Compound  Symmetry  Theory  Result
Ta$_{2}$CoAl$_{3}$  R$\bar{3}$m  MACE-MPA-0 (machine-learned potential)  shear modulus (Hill average) 102.9 GPa; Young's modulus (Hill average) 259.2 GPa; elastic constant C11 310.1 GPa; elastic constant C12 110.8 GPa; elastic constant C13 109.9 GPa; elastic constant C33 334.4 GPa
CaO$_{3}$  Aea2  SevenNet-0 (machine-learned potential)  shear modulus (Hill average) 25.87 GPa; Young's modulus (Hill average) 69.00 GPa; Poisson's ratio (Hill average) 0.334; longitudinal speed of sound in a polycrystal 6.041 km/s; transverse speed of sound in a polycrystal 3.019 km/s; elastic Debye temperature 430.2 K
ZnSc$_{2}$SnN$_{4}$  I$\bar{4}$  PBEsol  shear modulus (Hill average) 46.45 GPa; Young's modulus (Hill average) 125.9 GPa; elastic constant C11 179.9 GPa; elastic constant C12 127.3 GPa; elastic constant C13 129.1 GPa
ZrAuGa$_{2}$  P4/mmm  PET-OMAD-S (machine-learned potential)  shear modulus (Hill average) 45.01 GPa; Young's modulus (Hill average) 119.7 GPa; elastic constant C11 159.2 GPa; elastic constant C12 107.8 GPa; elastic constant C13 91.23 GPa; elastic constant C33 154.2 GPa
CuGaSn  Fmmm  PET-OMat-S (machine-learned potential)  shear modulus (Hill average) 22.27 GPa; Young's modulus (Hill average) 60.57 GPa; Poisson's ratio (Hill average) 0.360; longitudinal speed of sound in a polycrystal 3.669 km/s; transverse speed of sound in a polycrystal 1.717 km/s; elastic Debye temperature 217.8 K
VWS2Se2  P-6m2  HSE06+D3(BJ)  shear modulus (Hill average) 47.57 GPa; Young's modulus (Hill average) 115.8 GPa; elastic constant C11 221.5 GPa; elastic constant C12 61.54 GPa; elastic constant C13 12.61 GPa; elastic constant C33 83.61 GPa
Cu$_{2}$CdGeS$_{2}$Se$_{2}$  Fmm2  PBEsol  shear modulus (Hill average) 26.47 GPa; Young's modulus (Hill average) 70.80 GPa; Poisson's ratio (Hill average) 0.337; longitudinal speed of sound in a polycrystal 4.511 km/s; transverse speed of sound in a polycrystal 2.235 km/s
Cu$_{3}$PSe$_{4}$ (copper selenophosphate)  I$\bar{4}$2m  PBEsol  shear modulus (Hill average) 28.04 GPa; Young's modulus (Hill average) 74.84 GPa; elastic constant C11 99.96 GPa; elastic constant C12 62.04 GPa; elastic constant C13 64.59 GPa; elastic constant C33 95.36 GPa